DFT results

[HSE06@PBE] baddeleyite-type NbNO [P21/c], (010) surface, 7.5 Å film: IP = 3.81 eV
[DFT (LDA)] Zn3CdCl8 [R-3m, rhombohedral], freestanding sheet, thickness 1 layer: IP = 7.93 eV
[DFT-r2SCAN] Al2InGa3Sb6 [P31m, trigonal], (10-10) surface plane, film 6.6 angstroms in thickness: IP = 5.24 eV
[DFT-r2SCAN] SnSe2 [Fd-3m], (001) surface, 5.5 Å film: IP = 5.77 eV
[DFT (LDA)] Cs2PtH3F3 [Fmm2, orthorhombic], (1 1 0) surface plane, film 12.4 angstroms in thickness: IP = 5.59 eV
[HSE06@PBE] cristobalite SiO2 [P4_12_12, tetragonal], (1 1 0) surface plane, film 10.5 angstroms in thickness: IP = 7.31 eV; vs experiment: SiO2 (amorphous): ionisation energy 9.4 eV
[DFT (LDA)] r-BN [R3m, rhombohedral], freestanding sheet, 2L (remark: doubtful): IP = 6.14 eV
[DFT-HSE06] MoSTe, freestanding sheet (remark: doubtful): IP = 6.30 eV
[DFT-PBEsol] Ge3Si [Imm2], (010) surface, 13.1 Å film, hydrogen-capped: IP = 4.24 eV
[HSE06@PBE] Cd2HgS2Se [P3m1], (11-20) surface, 8.5 Å film: IP = 6.39 eV
[WC] ScInN2 [P4/mmm], (110) surface, 9.1 Å film: IP = 3.82 eV
[HSE06@PBE] MoSeTe, v_Te^{0} in a sheet, 36-atom simulation cell (remark: doubtful): IP = 5.58 eV
[r2SCAN+D3(BJ)] Bi2Sb4Se6Te3 [C2/m, monoclinic], freestanding sheet, thickness 1 layer: IP = 5.61 eV
[DFT (LDA)] ZnAsS [Pnma, orthorhombic], (0 1 0) surface plane, film 3.7 angstroms in thickness: IP = 5.15 eV
[DFT-PBEsol] orthorhombic ZnSiN2, (1 0 0) surface plane, film 5.2 angstroms in thickness: IP = 5.61 eV
[DFT-PBEsol] AlNbO4 [Pnc2], (010) surface, 11.5 Å film: IP = 7.26 eV